DFT results

r2SCAN + SOC run on triclinic LiCdBO3 in P-1, free holes finished: highest power factor over relaxation time (300 K) = 21 ×10¹⁰ W/(m K² s), highest power factor over relaxation time (600 K) = 25 ×10¹⁰ W/(m K² s), highest power factor over relaxation time (900 K) = 24 ×10¹⁰ W/(m K² s)
r2SCAN + SOC run on orthorhombic ZnBeTe2 in Pmn2_1, free holes finished: highest power factor over relaxation time (with a coefficient of at least 100 microvolt per K, 300 K) = 5.4 ×10¹⁰ W/(m K² s)